Ag₃ReCl₇ (Cm, monoclinic) was studied in r²SCAN+rVV10, where its shortest Re–Cl distance equals 2.30 angstrom and its shortest Ag–Cl distance equals 2.46 angstrom.
Within r²SCAN+U, MnFe₅(PO₄)₆ (P1, triclinic) is found to have a shortest P–O distance of 1.49 angstrom, a shortest Mn–O distance of 1.87 angstrom and a shortest Fe–O distance of 1.89 angstrom.